| Compound | Symmetry | Functional | Result |
|---|---|---|---|
| Ga3AuCa | I4mm, no. 107 | PET-OMat-S (machine-learned potential) | bulk modulus 57 GPa |
| Cd4PbSe2Te3 | I-4m2, no. 119 | GGA-PBEsol | hole mass (harmonic mean over directions) 0.916 m_e |
| InCd2AgS4 | Cm, no. 8 | GGA-PBEsol | volume 24.2 Å³ per atom |
| MnCoSi2 | P21 | PBEsol+DMFT | largest lasting moment of a d shell in the paramagnet 0.431 μB; largest instantaneous moment of a d shell 1.858 μB; mass enhancement of the quasiparticles 1.478 |